We ran optB88-vdW//rev-vdW-DF2 on the reaction Ru(Me-amd)2(CO)2* → Ru(Me-amd)(CO)2* + Me-amd* on Ru/Si-terminated CsCl-type RuSi(110) (Me-amd: N,N'-dimethylacetamidinate) (remark: this method puts whole depositions too far uphill) and found that its reaction energy for separately adsorbed reactants and products is -2.74 eV. We ran ωB97X-D3(BJ) on gaseous GeH2FCl (name: chlorofluorogermane) and found that its zero-point vibrational energy (ZPVE) is 0.543 eV, its lowest harmonic vibrational frequency is 198 cm-1 and its harmonic wavenumber of the highest-frequency mode is 2250 cm-1. We ran r2SCAN+rVV10//rev-vdW-DF2 on Al(CH3CH(CH2)CH3) adsorbed on Al/Sc-terminated Al3Sc(111) precovered with 13.8 Al per nm² (1.16 nm² cell) (remark: the same calculation in rev-vdW-DF2 missed its lab check on clean surfaces) and found that its formation energy relative to Al(s), CH₄(g) and H₂(g) is 2.47 eV and its ΔΔE_ads vs. clean surface (positive = weaker binding) is 0.41 eV. When (Ca, Si)-codoped w-GaN with Ca on 16.7% and Si on 16.7% of cation sites (stress-free, one quasi-random Ga32Ca8Si8N48 cell, single domain) is calculated with PBEsol (remark: the same calculation in r2SCAN+rVV10 missed its lab check; functionals disagree widely), the piezoelectric coefficient d33 is 4.4 pm/V and the effective piezoelectric coefficient d33,f of a clamped film along c is 2.80 pm/V.